Q: What does ωB97M-V/C-PCM//B3LYP-D4 give for the aqueous oxidation of the Si-As bond of SiH2(OH)-AsH2 (a cluster model of arsenic-doped silicon) by ClO⁻ (3 further explicit waters, etchant at 1 mol/L, one-step oxidation) (remark: this method missed its lab check; only the oxidant's O transfer was searched, and its Cl transfer may be much faster)?
A: The Gibbs energy barrier at 25 °C (largest rise from the reactants or any minimum reached first) is 34.2 kJ/mol and the log10 of the Eyring rate per bond in s⁻¹ (25 °C, 1 mol/L of etchant) is 6.8.

Task: estimate the RPBE on r2SCAN geometries result for amorphous Ni₅₅W₄₅ with one added Nb atom (relaxation started from the biggest holes in the network, averaged over sites) (remark: not checked against measurements; a learned potential made the glass).
Answer: solution energy (against bulk Nb) 0.02 eV

Q: What does PBEsol ΔSCF on r2SCAN+rVV10 geometries give for a surface Cu atom (bonded to 2 O; 0.7 Å below the adsorbate-free surface's top heavy atom) beside reacted GaMe3 (split into C2H6Ga (on O) and CH3O (with O from the slab, with no bond to the surface)) on clean Cu₂O(111) slab (areal coverage of 0.81 per square nanometer) (remark: its lab check passed, but had no case like this; another termination may be more stable; the surface is metastable, as it has a lower form; includes a rearrangement of the slab; other products may be lower; less sure for a transition metal in a compound)?
A: The core-level Cu 2p3/2 binding-energy shift (relative to the substrate's own line) is 0.23 eV.

Q: What does LAK on r2SCAN geometries give for an O atom (bonded to 2 In and 1 Ga; 2.61 Å from the defect) at interstitial H (charge +1; as a hydroxyl; nearest metals Ga at 2.4 Å, In at 2.6 Å, In at 2.6 Å, In at 2.7 Å and In at 2.9 Å) in In-Ga-O in the amorphous phase (In:Ga at. ratio 1:1) (remark: such values missed their lab check; a learned potential made the glass)?
A: The quadrupole coupling C_Q of ¹⁷O is 4.57 MHz.